DFT results

crystal	space group	case	theory	relative change in the (0001) interplanar spacing [%]
ZrVS2Se2	P-3m1	+2% biaxial strain in the (0001) plane	rev-vdW-DF2	-1.066
Cu2GaAlO4	P-3m1, no. 164	ε_biax = +1.6% in the (0001) plane	r²SCAN	-0.585
Cs2MoI3Br3	P-3m1, no. 164	ε_biax = +1% in the (0001) plane	r²SCAN	-0.366
PdNi2	P-3m1, no. 164	ε_biax = +0.75% in the (0001) plane	GGA-PBEsol	-0.549
TiMo3Se2Te6	P3m1	-1.5% biaxial strain in the (0001) plane	r2SCAN+rVV10	0.807
LaLiCdAs2	P3m1	+1.5% biaxial strain in the (0001) plane	HSE	-0.995
MnTe	P63/mmc, no. 194	ε_biax = +2% in the (0001) plane	GGA-PBEsol	-1.702
4Hc-TaSe2	-	ε_biax = -0.5% in the (0001) plane	r2SCAN+D3(BJ)	0.126
CoAgCu3	R3m, no. 160	ε_biax = -3% in the (0001) plane	r²SCAN	2.079
Ge3Sc2Se3Te3	R3m, no. 160	ε_biax = +1.2% in the (0001) plane	r2SCAN+rVV10	-1.288
In6AlP5Sb2	R3m	+1.2% biaxial strain in the (0001) plane	r²SCAN	-0.665
Ba3SrTaNbO9	P3m1, no. 156	ε_biax = +1% in the (0001) plane	HSE	-1.217
LaYSn2Sb2O12	P31m, no. 157	ε_biax = +0.75% in the (0001) plane	r²SCAN	-0.884
Al5B2P2As5	R3m, no. 160	ε_biax = +1% in the (0001) plane	r²SCAN	-0.433
TiCo7	P-6m2, no. 187	ε_biax = -1.5% in the (0001) plane	GGA-PBEsol	0.957
Ca2AuO2Cl	R-3m, no. 166	ε_biax = +2% in the (0001) plane	HSE	-1.228
V2TiSi2C5	P3m1, no. 156	ε_biax = +0.5% in the (0001) plane	r²SCAN	-0.329
Na3Sc3Ga2N6	P-6, no. 174	ε_biax = +1.6% in the (0001) plane	r²SCAN	-0.721
Gd2CN2O2	P-3m1, no. 164	ε_biax = -1.6% in the (0001) plane	GGA-PBEsol	1.261
Zr2InN	P63/mmc	+0.8% biaxial strain in the (0001) plane	r²SCAN	-0.659
GeSbTe3	R3m, no. 160	ε_biax = +1.5% in the (0001) plane	r2SCAN+rVV10	-1.528
BaCu4As2	R-3m, no. 166	ε_biax = -0.8% in the (0001) plane	r²SCAN	0.500
InMgSb	R3m	-2.4% biaxial strain in the (0001) plane	r²SCAN	2.589
Sb2Si3S9	P63/m, no. 176	ε_biax = -2% in the (0001) plane	r2SCAN+D3(BJ)	1.883
LiAg2PCl6	R3, no. 146	ε_biax = -3% in the (0001) plane	HSE06+D3	4.018
La6IrO12	R-3, no. 148	ε_biax = +3% in the (0001) plane	r²SCAN	-2.373
K2ScInO4	P-6m2	+1% biaxial strain in the (0001) plane	HSE	-0.433
ZnGaAsS	R3m, no. 160	ε_biax = -0.8% in the (0001) plane	HSE	0.402
ZrSnPt3Se10	P3m1	-0.8% biaxial strain in the (0001) plane	r2SCAN+D3(BJ)	1.137
Ta7Cu6	R-3m, no. 166	ε_biax = +1% in the (0001) plane	r²SCAN	-0.735
Sn2Te3	R-3m, no. 166	ε_biax = +1.5% in the (0001) plane	rVV10	-2.313
rhombohedral perovskite LaCoO3	-	ε_biax = -0.5% in the (0001) plane	r²SCAN	0.400